{"formula": "reaction Ir(cod)(Cp)* → Ir(cyclo[CCH2CH2CHCHCH2CH2CH])(Cp)* + H* on Ir(111) precovered with 5.6 NH per nm²", "case": "1.61 nm² cell, cod: 1,5-cyclooctadiene", "xc": "RPBE//rev-vdW-DF2", "remark": "the layer has a lower arrangement that the search missed; the layer rearranges into a higher form than its reference, and a lower one may exist; the search may have missed a lower arrangement of the layer", "energy of the transition state relative to the gas-phase reactant [eV]": 2.34}
{"formula": "elementary step SiH(CH3)3* → SiH(CH3)2* + CH3* on the Ru(0001) surface precovered by acetylacetonate (2.5 per nm²)", "case": "1.59 nm² cell, acac: acetylacetonate", "xc": "r²SCAN+rVV10//rev-vdW-DF2", "remark": "the same calculation in rev-vdW-DF2 missed its lab check on clean surfaces' barriers; the saddle has no imaginary mode on a rigid slab; any barrier to entering the layer is left out; DFT didn't follow the whole path; an earlier saddle may be higher", "energy of the transition state relative to the gas-phase reactant [eV]": 0.04}
{"formula": "(CH3)3CNH2* → (CH3)3CNH* + H* on Mo(110) already carrying 2.7 × 10¹⁴ CH2CHCH2/cm²", "case": "1.12 nm² of surface per periodic cell", "xc": "optB88-vdW//rev-vdW-DF2", "remark": "the same calculation in rev-vdW-DF2 missed its lab check on clean surfaces' barriers; the barrier may be too high, as the path starts above the reactants' lowest state; any barrier to entering the layer is left out", "energy of the transition state relative to the gas-phase reactant [eV]": -0.16}
{"formula": "CH3CH(CH3)OH(ads) → CH3CH(CH2)OH(ads) + H(ads) on Rh(111) at a Cl precoverage of 6.0 nm⁻²", "case": "1.01 nm² of surface per periodic cell", "xc": "r²SCAN+rVV10//rev-vdW-DF2", "remark": "the same calculation in rev-vdW-DF2 missed its lab check on clean surfaces' barriers; any barrier to entering the layer is left out; the slab's lower magnetic state isn't used", "energy of the transition state relative to the gas-phase reactant [eV]": -0.25}